Computed values

* bixbyite In₂O₃, La substitutional on In, C2-symmetric In site, charge +2: r2SCAN meta-GGA (remark: rough, as an atom is too loosely held to be harmonic) minimum principal value of the onsite force-constant tensor Φii of the lanthanum atom 13.9 eV/Å², intermediate principal on-site spring constant k_mid of lanthanum 17.4 eV/Å², on-site force constant of La along the stiffest direction 22.7 eV/Å²